First-principles data

| Compound | Space group | Functional | Lowest zone-centre optic mode frequency (negative when imaginary) [1/cm] |
|---|---|---|---|
| ZrZnIn2 | P4/mmm | PET-OMat-S (machine-learned potential) | 95.93 |